Calculated properties

With HSE06, we obtain for monoclinic Bi2CrO12Se2 (C2/c) a calculated electronic band gap of 3.70 eV.